Calculated properties

compound; space group; method; bulk modulus [GPa]
YPd2In; Fm-3m; DFT (r2SCAN); 114